Calculated properties

indium aluminum antimonide InAlSb2 (#160), +1.6% uniaxial strain along [11-20]; optB86b-vdW; cell volume per atom: 32.8 A^3/atom